Formula; Space group; Method; Shear modulus [GPa]; Modulus of elasticity [GPa]
LiAg4; I4/mmm; r²SCAN; 22; 61
PbBa6O8; Fm-3m; r²SCAN; 35; 91
AlRu2Ge; Fm-3m; r²SCAN; 113; 293
GaFeN2; I-42d; r2SCAN+rVV10; 79; 208
SrCa2GeS4; Cm; r2SCAN+rVV10; 29; 73
NbTe3I; P-1; r2SCAN+rVV10; 7.3; 19
W3Ti; R-3m; r²SCAN; 97; 258
ScMgAl2; I4/mmm; r2SCAN+rVV10; 53; 129
Ta5Ti3; P-4m2; r²SCAN; 35; 98
Al6MgCa3O13; R3m; r²SCAN; 37; 100
NH4WO3; P-4m2; r²SCAN; 132; 330
Sb2SeS2; R-3m; r2SCAN+rVV10; 22; 54
MnMgS2; Pmn21; r2SCAN+rVV10; 15; 39
ZnNi2Hf; Fm-3m; r²SCAN; 52; 141
CoBO3; R-3c; r2SCAN+U+rVV10; 164; 404
Y3SiC; Pm-3m; r²SCAN; 69; 165
In3MgON3; Pmc21; r2SCAN+rVV10; 51; 135
Fe3Co9Si4; I4/mmm; r²SCAN; 120; 308
NiCoZr2GeSb; R3m; r²SCAN; 86; 215
AlSnPO6; P312; r²SCAN; 152; 379
Al4GaAs5; I-4; r2SCAN+rVV10; 45; 113
Al4Gd4O11; Pm; r²SCAN; 113; 280
AlBe3Co4; Im-3m; r²SCAN; 137; 336
BeCu; Pm-3m; r²SCAN; 81; 206
BaSbTe3; P21/c; r²SCAN; 10; 27
Na2O; Fm-3m; r²SCAN; 35; 85
Pt10Bi7O24; P1; r²SCAN; 47; 125
Hf5Si3; I4/mcm; r²SCAN; 62; 163
Fe8K2CsTe8; Cm; r²SCAN; 13; 34
Ti4Li3SbO12; R3; r²SCAN; 90; 227
wurtzite GeSi; -; r²SCAN; 64; 152
Be2MnB2; C2/m; r²SCAN; 112; 268